First-principles data

tetragonal RhCo in I4$_{1}$/amd, #141 by PBEsol+DMFT => largest long-lived d-shell local moment in the paramagnetic state 0.732 Bohr magnetons, maximum instantaneous local moment of a d shell 1.655 Bohr magnetons, QP mass enhancement 1.919
Ni3Sn2 in R-3m, (10-11) surface, 4.4 Å film by LDA (remark: doubtful: it includes the strain energy of another functional's geometry) => surface energy σ 1.40 J/m2
Cu3TaNbO8 in P1 by r²SCAN (remark: not the ground state) => polycrystalline shear wave velocity 2.899 km/s, Debye temperature derived from elastic moduli 427.0 K
orthorhombic MgHg$_{2}$Te$_{3}$ (100) in Cmc2$_{1}$, #36, film thickness 13.7 Å by GGA-PBEsol => E$_{vac}$ − E$_{CBM}$ 4.23 eV
tetragonal Pd$_{3}$NiSe$_{4}$ in P4$_{2}$/m, #84, Cr-on-Pd substitution (site 1 of 2), 1 in every 12 substituted by HSE03 => total spin magnetic moment of the cell 4 Bohr magnetons, maximum spin magnetic moment on a single atom 3.672 Bohr magnetons
TiPt4S3Se7 in P3m1, As substituting for S (site 1 of 3), 1 in 9 by HSE06+D3(BJ) => energy of substitution 0.44 eV
trigonal MgZn$_{5}$SeTe$_{5}$ in P3m1, #156, neutral Mg self-interstitial, periodic cell with 36 atoms by PBE0-1/3 => calculated maximum gap around the Fermi energy 2.318 eV, calculated HOMO-LUMO energy gap ΔE$_{HL}$ 2.318 eV
monoclinic ordered ZrSe$_{1.5}$Te$_{0.5}$ in Cc, #9 by r2SCAN+D3(BJ) => volume per atom 27.9 Å^3/atom
Y5Si3 in P63/mcm, Ag substituting for Y (8-fold site), 1 in 30 by GGA-PBEsol => DOS within ~0.4 eV of E$_{F}$ 0.677 states/eV per atom
WCo$_{3}$, (100) film, ~8 Å slab cut parallel to the {0001} planes of the hexagonal parent structure by LDA => net magnetization 0.38 μ_B/atom
hexagonal Ni$_{2}$Cu$_{3}$Al$_{3}$ (10-10) in P-62m, #189, film thickness 5.6 Å by MACE-MPA-0 (machine-learned potential) => surface energy σ 1.76 J/m2
Pb4SnS3Se2 in Imm2, (010) surface, 11.9 Å film by GGA-PBEsol => surface energy σ 0.19 J/m2